Simulation summary

Compound	Space group	Functional	Remark	Result
tetragonal Cs3Na2Mn2F9	I4/mmm	r2SCAN+U	-	highest magnetic moment on any atom 4.24 μ_B; magnetic polarization J 0.00 T; min(E_non-FM) − EFM -19 meV per magnetic atom
monoclinic Al3MoSi2O10	Pm	r²SCAN	-	highest magnetic moment on any atom 1.17 μ_B; magnetic polarization J 0.00 T; min(E_non-FM) − EFM -200 meV per magnetic atom
orthorhombic CuSiO3	Pbam	r2SCAN+U	the magnetic order is undecided	highest magnetic moment on any atom 0.74 μ_B; magnetic polarization J 0.00 T; min(E_non-FM) − EFM -0.4 meV per magnetic atom
m-Nb12O29	-	r²SCAN	the magnetic order is undecided	highest magnetic moment on any atom 0.10 μ_B; magnetic polarization J 0.03 T; absolute value of the spin polarization at EF 57 %; min(E_non-FM) − EFM 7 meV per magnetic atom
mattagamite (CoTe2)	-	r2SCAN+D4	-	highest magnetic moment on any atom 1.15 μ_B; magnetic polarization J 0.18 T; absolute value of the spin polarization at EF 100 %; min(E_non-FM) − EFM 86 meV per magnetic atom
TiCu3Au2	C2/m	r²SCAN	-	highest magnetic moment on any atom 0.64 μ_B; magnetic polarization J 0.00 T; absolute value of the spin polarization at EF 0.00 %; min(E_non-FM) − EFM -12.6 meV per magnetic atom
cubic Cu2ZnO4	Fd-3m	r2SCAN+U	-	highest magnetic moment on any atom 1.01 μ_B; magnetic polarization J 0.66 T; min(E_non-FM) − EFM 9 meV per magnetic atom
triclinic CsFe12Si16O48	P1	r2SCAN+U+rVV10	-	highest magnetic moment on any atom 3.96 μ_B; magnetic polarization J 0.01 T; min(E_non-FM) − EFM -38 meV per magnetic atom
tetragonal Fe2Pd	I4/mmm	r²SCAN	-	highest magnetic moment on any atom 3.07 μ_B; magnetic polarization J 1.87 T; absolute value of the spin polarization at EF 72 %; min(E_non-FM) − EFM 9.3 meV per magnetic atom
triclinic Li2Sc3Cr3O6(CO3)4	P-1	HSE06	the magnetic order is undecided	highest magnetic moment on any atom 2.38 μ_B; magnetic polarization J 0.00 T; min(E_non-FM) − EFM -99 meV per magnetic atom
Fe2F7	Imma	r2SCAN+U	-	highest magnetic moment on any atom 4.10 μ_B; magnetic polarization J 0.09 T; min(E_non-FM) − EFM -52 meV per magnetic atom
tetragonal Li2V3O5	P4_2/m	r2SCAN+U	-	highest magnetic moment on any atom 1.78 μ_B; magnetic polarization J 0.00 T; min(E_non-FM) − EFM -184 meV per magnetic atom